{"formula": "4H-SiC", "sg": "P63mc", "case": "P on C's site next to interstitial H", "xc": "HSE", "metastable transition level above valence band (+2/+1) [eV]": 1.79, "metastable transition level below conduction band (+2/+1) [eV]": 1.35, "metastable transition level above valence band (+1/0) [eV]": 0.49, "metastable transition level below conduction band (+1/0) [eV]": 2.66}